DFT results

compound & space group & system & method & result \\
\hline
Ta3ZrN4 & No. 187 & - & PBEsol & density of states within about 0.2 eV of the Fermi energy 0.272 states/eV per atom \\
Ba2Pd2SiGe5 & No. 38 & +1.2% shear strain between [010] and [100] & HISS & density of states within about 0.2 eV of the Fermi energy 0.293 states/eV per atom; strain energy 0.167 meV per atom; shearing stress (τ) 0.226 GPa \\
MoRu2Al & No. 123 & - & LDA & density of states within about 0.2 eV of the Fermi energy 0.561 states/eV per atom; mean magnitude of the group velocity on the Fermi surface 5.094 10⁵ m/s \\
MgRh3B & No. 194 & - & LAK & density of states within about 0.2 eV of the Fermi energy 0.751 states/eV per atom \\
Hf2VW & Fm-3m & - & optPBE-vdW & density of states within about 0.2 eV of the Fermi energy 1.271 states/eV per atom; mean magnitude of the group velocity on the Fermi surface 3.644 10⁵ m/s; spin polarization P close to the Fermi level 2.04 %; highest spin moment of any atom 1.953 Bohr magnetons \\
Y2ZnSi & No. 38 & - & HSE06 & density of states within about 0.2 eV of the Fermi energy 0.685 states/eV per atom; mean magnitude of the group velocity on the Fermi surface 2.842 10⁵ m/s \\
TaTiSi4 & No. 8 & - & HSE06 & density of states within about 0.2 eV of the Fermi energy 0.320 states/eV per atom \\
Ta3W & No. 223 & - & HSE06 & density of states within about 0.2 eV of the Fermi energy 0.895 states/eV per atom \\